[MACE-MPA-0 (machine-learned potential)] NiRuTiSi3 [No. 6]: energy of formation = -0.50 eV/atom
[vdW-DF] Ca2HfNbSe6 [P4/mmm] (remark: doubtful: it includes the strain energy of another functional's geometry): energy of formation = -1.11 eV/atom
[PET-MAD-S 1.6 (machine-learned potential)] Cd5Mg2Te7 [No. 160]: energy of formation = -0.73 eV/atom
[DFT-r2SCAN] Ni6GaSi [No. 123]: energy of formation = -0.37 eV/atom
[PET-MAD-S 1.6 (machine-learned potential)] Sn3Hf2Se10 [No. 12] (remark: doubtful: it includes the strain energy of another functional's geometry): energy of formation = -0.83 eV/atom
[DFT-r2SCAN] In3MgSr2 [No. 8]: energy of formation = -0.52 eV/atom
[DFT-PBEsol] Co3Nb [No. 166]: energy of formation = -0.23 eV/atom; vs observed: Co3Nb (phase not stated): formation enthalpy -14.1 kcal/mol (298 K)
[r2SCAN+D3(BJ)] Pd2AgCu3 [Fddd]: energy of formation = -0.04 eV/atom
[DFT (LDA)] Pb6ScCa [No. 123] (remark: doubtful: it includes the strain energy of another functional's geometry): energy of formation = -0.29 eV/atom
[DFT-r2SCAN] LuLaN2 [No. 123] (remark: doubtful): energy of formation = -1.67 eV/atom
[mBEEF] Sr2P2O5 [No. 71]: energy of formation = -2.11 eV/atom
[r2SCAN+SOC] CuTi6Te2 [No. 189] (remark: doubtful: it includes the strain energy of another functional's geometry): energy of formation = -0.41 eV/atom
[r2SCAN-L] SnRu8Ti4Ge3 [No. 221]: energy of formation = -0.64 eV/atom
[rev-vdW-DF2] Mo2Ti2SSe7 [No. 156]: energy of formation = -0.87 eV/atom
[SevenNet-l3i5 (machine-learned potential)] Cu2Pt5Zr [No. 139]: energy of formation = -0.61 eV/atom
[PBEsol+D4+SOC] Sb3Te4 [No. 176] (remark: doubtful: it includes the strain energy of another functional's geometry): energy of formation = 0.11 eV/atom
[DFT-HSE06] Sr2ZnF6 [I4/mmm]: energy of formation = -3.46 eV/atom
[SevenNet-l3i5 (machine-learned potential)] Ag2RuBr6 [R-3] (remark: doubtful: it includes the strain energy of another functional's geometry): energy of formation = -0.37 eV/atom
[DFT-HSE06] MgCd5O6 [P31m] (remark: doubtful: it includes the strain energy of another functional's geometry): energy of formation = -1.30 eV/atom
[DFT-r2SCAN] Ni3Tl2Se4 [No. 69]: energy of formation = -0.39 eV/atom
[RPA@r2SCAN] Pd2Sn3 [P-3m1]: energy of formation = -0.34 eV/atom
[DFT-PBEsol] Sn4Ni5Cu3Zr4 [No. 215]: energy of formation = -0.46 eV/atom
[LAK] RuNbO4 [No. 65] (remark: doubtful: it includes the strain energy of another functional's geometry): energy of formation = -2.19 eV/atom
[PET-MAD-S 1.6 (machine-learned potential)] Al2B2P3Sb [No. 160]: energy of formation = -0.24 eV/atom